First-principles data

formula; space group; theory; computed energy band gap [eV]
Mg4Pt2PdZn; R-3m; HSE06; 0.00
tricopper arsenide (Cu3As); Pm-3n; MS-PBEl; 0.00